Crystal, System, Functional, Remark, Result
the aqueous cleavage of the B-O bond of B(OH)2-OSi(OH)3 (a cluster model of borosilicate glass) by HF, "3 further explicit waters, etchant at 1 mol/L, associative path", ωB97M-V/SMD//B3LYP-D4, "this method missed its lab check; in ωB97M-V/SMD it lies below a neighboring minimum, so is no barrier from that side", G(TS2) − G(separated reactants) for H transfer at 25 °C 28.9 kJ mol⁻¹
aqueous oxidation of the Si-C bond of Si(OH)3-CH3 (a cluster model of a low-k organosilicate) by peracetic acid, "3 further explicit waters, etchant at 1 mol/L, multistep oxidation", ωB97M-V/SMD//B3LYP-D4, "this method missed its lab check; probably too high, as this functional overestimates saddles with a long O-O bond", "Gibbs energy of the second transition state relative to the separated reactants (C-O forms, Si-C breaks, O-O breaks and H transfer, 25 °C) 160.8 kJ/mol"
the aqueous cleavage of the Zr-N bond of Zr(OH)3-NHZr(OH)3 (a cluster model of the oxidised surface of a nitride of Zr) by HCl, "3 further explicit waters, etchant at 1 mol/L, its parts already together, a path on which the metal first binds the new group", ωB97M-V/SMD//B3LYP-D4, "this method missed its lab check; no saddle was found, so a constrained structure stands in for it; includes the metal's uptake of water; the metal may hold too few waters; forms with a further bridge, which can be much lower, were left out", free energy of the second transition state (Zr–N bond breaking) relative to the isolated reactants at 25 °C -123.6 kJ mol⁻¹
aqueous Ge–Ge hydrolysis of the germanium model cluster Ge(GeH3)3–GeH3, "3 further explicit waters, in pure water, direct path with no adduct", PBE0-D3(BJ)/SMD//B3LYP-D4, "this method missed its lab check; in ωB97M-V/SMD it lies below a neighboring minimum, so is no barrier from that side", G(TS2) − G(separated reactants) for H transfer at 25 °C 160.0 kJ mol⁻¹; Gibbs energy ΔG of transition state 3 (hydrogen transfer step) with respect to infinitely separated reactants at 25 °C 154.3 kJ mol⁻¹
the aqueous cleavage of the Si-N bond of Si(NHSiH3)(NH2)2-NH2 (a cluster model of silicon nitride) by water (helped by H3PO4), "3 further explicit waters, etchant at 1 mol/L, associative path", PBE0-D3(BJ)/SMD//B3LYP-D4, "this method missed its lab check; in ωB97M-V/SMD it lies below a neighboring minimum, so is no barrier from that side", free energy at 25 °C of the second activated complex (2 hydrogen transfers) relative to the sum of the individual reactant free energies -32.7 kJ mol⁻¹
the aqueous cleavage of the Si-Si bond of SiH2(OH)-SiF3 (a cluster model of silicon) by water, "3 further explicit waters, in pure water, associative path", r2SCAN-D4/SMD//B3LYP-D4, "this method missed its lab check; in ωB97M-V/SMD it lies below a neighboring minimum, so is no barrier from that side", "G(TS2) − G(separated reactants) for H transfer at 25 °C 36.9 kJ mol⁻¹; Gibbs energy of the third transition state relative to the separated reactants (Si-Si breaks, 25 °C) 55.0 kJ/mol; ΔG_TS4 relative to the sum of the isolated reactants (transfer of 2 H, T = 25 °C) 15.3 kJ mol⁻¹"
aqueous-phase H3O⁺-promoted hydrolysis of the Si–N linkage in a Si(NHSiH3)(OSiH3)(OH)-NHSiH3 cluster representing silicon oxynitride, "3 further explicit waters, etchant at 1 mol/L, associative path", ωB97M-V/SMD//B3LYP-D4, "this method missed its lab check; in ωB97M-V/SMD it lies below a neighboring minimum, so is no barrier from that side", G(TS2) − G(separated reactants) for H transfer at 25 °C 40.4 kJ mol⁻¹; Gibbs energy ΔG of transition state 3 (hydrogen transfer step) with respect to infinitely separated reactants at 25 °C 50.4 kJ mol⁻¹
the aqueous cleavage of the Si-O bond of Si(CH3)(OH)2-OH (a cluster model of a low-k organosilicate) by H3PO4, "3 further explicit waters, etchant at 1 mol/L, associative path", ωB97M-V/SMD//B3LYP-D4, "this method missed its lab check; in ωB97M-V/SMD it lies below a neighboring minimum, so is no barrier from that side", free energy of the second transition state (Si–O bond breaking) relative to the isolated reactants at 25 °C 56.8 kJ mol⁻¹
Si-O bond breaking by HF in the water-solvated Si(CH3)2(OH)-OH cluster model of a low-permittivity organosilicate, "3 further explicit waters, etchant at 1 mol/L, associative path", ωB97M-V/C-PCM//B3LYP-D4, "this method missed its lab check; in ωB97M-V/SMD it lies below a neighboring minimum, so is no barrier from that side", free energy of the second transition state (Si–O bond breaking and 2 hydrogen transfers) with respect to the isolated reactants at 25 °C 83.2 kJ mol⁻¹
"aqueous reaction Si(OSiH3)2(OH)-NHSiH3 + H2O (Si-N bond cleavage, silicon oxynitride cluster model)", "3 further explicit waters, in pure water, associative path", LC-ωPBE-D3(BJ)/SMD//B3LYP-D4, "this method missed its lab check; in ωB97M-V/SMD it lies below a neighboring minimum, so is no barrier from that side", "G(TS2) − G(separated reactants) for H transfer at 25 °C 75.5 kJ mol⁻¹; Gibbs energy ΔG of transition state 3 (hydrogen transfer step) with respect to infinitely separated reactants at 25 °C 75.6 kJ mol⁻¹; relative Gibbs energy of TS4 (Si-N bond breaking, 25 °C, separated reactants set to zero) 27.9 kJ mol⁻¹"
HF-assisted hydrolysis of the Si–N bond in the silicon nitride cluster model Si(OH)3-N(SiH3)2 in aqueous solution, "3 further explicit waters, etchant at 1 mol/L, associative path", LC-ωPBE-D3(BJ)/SMD//B3LYP-D4, "this method missed its lab check; in ωB97M-V/SMD it lies below a neighboring minimum, so is no barrier from that side", "G_rel of transition state 2 (H transfer and Si–N bond rupture, 25 °C, zero at the isolated reactants) 56.0 kJ mol⁻¹"
Si-Ge bond oxidation in SiGe (modeled as a Si(OH)3-GeH3 cluster) by peracetic acid (PAA) in aqueous solution, "3 further explicit waters, etchant at 1 mol/L, multistep oxidation", PBE0-D3(BJ)/SMD//B3LYP-D4, "this method missed its lab check; in ωB97M-V/SMD it lies below a neighboring minimum, so is no barrier from that side", G(TS2) − G(separated reactants) for H transfer at 25 °C 53.8 kJ mol⁻¹
aqueous cleavage of the Si-O bond of Si(OSi(OH)3)2(OH)-OSi(OH)3 (a cluster model of SiO2) by acid hydrolysis with H3O⁺, "3 further explicit waters, etchant at 1 mol/L, associative path", r2SCAN-D4/SMD//B3LYP-D4, "this method missed its lab check; in ωB97M-V/SMD it lies below a neighboring minimum, so is no barrier from that side; probably too high, as the hydronium must stay beside the bond", G(TS2) − G(separated reactants) for H transfer at 25 °C 84.0 kJ mol⁻¹
aqueous cleavage of the Si-N bond of SiF3-NHSiH3 (a cluster model of silicon nitride) by water (helped by NH4⁺), "3 further explicit waters, etchant at 1 mol/L, associative path", r2SCAN-D4/SMD//B3LYP-D4, "this method missed its lab check; in ωB97M-V/SMD it lies below a neighboring minimum, so is no barrier from that side", G(TS2) − G(separated reactants) for H transfer at 25 °C 13.8 kJ mol⁻¹; Gibbs energy ΔG of transition state 3 (hydrogen transfer step) with respect to infinitely separated reactants at 25 °C 9.1 kJ mol⁻¹
the aqueous cleavage of the Ge-Ge bond of Ge(GeH3)2(OH)-GeH3 (a cluster model of germanium) by HF, "3 further explicit waters, etchant at 1 mol/L, direct path with no adduct", r2SCAN-D4/SMD//B3LYP-D4, "this method missed its lab check; in ωB97M-V/SMD it lies below a neighboring minimum, so is no barrier from that side", G(TS2) − G(separated reactants) for H transfer at 25 °C 114.7 kJ mol⁻¹
"aqueous cleavage of the Si-C bond of Si(OH)3-CH2OH (a cluster model of a low-k film, as made or after a plasma) by acid hydrolysis with H3O⁺", "3 further explicit waters, etchant at 1 mol/L, dissociative path", LC-ωPBE-D3(BJ)/SMD//B3LYP-D4, "this method missed its lab check; no saddle was found, so a constrained structure stands in for it; probably too high, as the hydronium must stay beside the bond", free energy of the second transition state (Si–O bond formation and hydrogen transfer) with respect to the isolated reactants at 25 °C 139.0 kJ mol⁻¹
the aqueous cleavage of the B-O bond of B(OH)2-OSi(OH)3 (a cluster model of borosilicate glass) by acid hydrolysis with H3O⁺, "no further explicit waters, etchant at 1 mol/L, associative path", LC-ωPBE-D3(BJ)/SMD//B3LYP-D4, "this method missed its lab check; in ωB97M-V/SMD it lies below a neighboring minimum, so is no barrier from that side; with so few waters the separated reactants lie too high, so the etchant seems too reactive", free energy of the second transition state (B–O bond breaking) relative to the isolated reactants at 25 °C 50.1 kJ mol⁻¹
aqueous cleavage of the Si-F bond of Si(OH)3-F by water (helped by F⁻), "3 further explicit waters, etchant at 1 mol/L, associative path", LC-ωPBE-D3(BJ)/SMD//B3LYP-D4, this method missed its lab check; the vibrations don't confirm a saddle, G(TS2) − G(separated reactants) for H transfer at 25 °C 33.9 kJ mol⁻¹
the aqueous cleavage of the Si-C bond of SiF3-CH3 (a cluster model of a low-k organosilicate) by F⁻, "no further explicit waters, etchant at 1 mol/L, associative path", PBE0-D3(BJ)/SMD//B3LYP-D4, "this method missed its lab check; no saddle was found, so a constrained structure stands in for it; with so few waters the separated reactants lie too high, so the etchant seems too reactive", "Gibbs energy of the second transition state relative to the separated reactants (Si-C breaks, 25 °C) 169.3 kJ/mol"
H2PO4⁻-assisted hydrolysis of the Si–N bond in Si(NH2)2F-NHSiH3 (a silicon nitride cluster model) in aqueous solution, "3 further explicit waters, etchant at 1 mol/L, associative path", ωB97M-V/C-PCM//B3LYP-D4, "this method missed its lab check; in ωB97M-V/SMD it lies below a neighboring minimum, so is no barrier from that side", "G(TS2) − G(separated reactants) for H transfer at 25 °C 27.9 kJ mol⁻¹; Gibbs energy ΔG of transition state 3 (hydrogen transfer step) with respect to infinitely separated reactants at 25 °C 13.6 kJ mol⁻¹; Gibbs energy of the sixth transition state relative to the separated reactants (H transfer, 25 °C) -9.8 kJ/mol"
the aqueous cleavage of the Si-N bond of Si(OH)3-NHSiH3 (a cluster model of silicon nitride) by water, "3 further explicit waters, in pure water, associative path", DLPNO-CCSD(T)/CBS//B3LYP-D4 plus ωB97M-V/SMD solvation, "this method missed its lab check; in ωB97M-V/SMD it lies below a neighboring minimum, so is no barrier from that side", free energy of the second transition state (Si–N bond breaking) relative to the isolated reactants at 25 °C 28.4 kJ mol⁻¹
aqueous cleavage of the Si-O bond of Si(OH)3-OH by HF with acetic acid, "3 further explicit waters, etchant at 1 mol/L, its parts already together, associative path", ωB97M-V/SMD//B3LYP-D4, "this method missed its lab check; in ωB97M-V/SMD it lies below a neighboring minimum, so is no barrier from that side", G(TS2) − G(separated reactants) for H transfer at 25 °C 26.8 kJ mol⁻¹
aqueous-phase H3O⁺-promoted hydrolysis of the Si–N linkage in a Si(OSiH3)(NH2)2-NHSiH3 cluster representing silicon oxynitride, "3 further explicit waters, etchant at 1 mol/L, associative path", PBE0-D3(BJ)/SMD//B3LYP-D4, "this method missed its lab check; in ωB97M-V/SMD it lies below a neighboring minimum, so is no barrier from that side", "G(TS2) − G(separated reactants) for H transfer at 25 °C -8.1 kJ mol⁻¹; ΔG(TS3, 2 H transfers) vs. separated reactants at 25 °C -11.8 kJ mol⁻¹"
the aqueous cleavage of the Si-O bond of Si(OSiH3)2Cl-OSiH3 (a cluster model of SiO2) by HF with H3O⁺, "3 further explicit waters, etchant at 1 mol/L, its parts already together, associative path", r2SCAN-D4/SMD//B3LYP-D4, "this method missed its lab check; in ωB97M-V/SMD it lies below a neighboring minimum, so is no barrier from that side", "G(TS2) − G(separated reactants) for H transfer at 25 °C 51.8 kJ mol⁻¹; relative Gibbs energy of TS3 (Si-O scission, 25 °C, separated reactants = 0) 56.2 kJ mol⁻¹"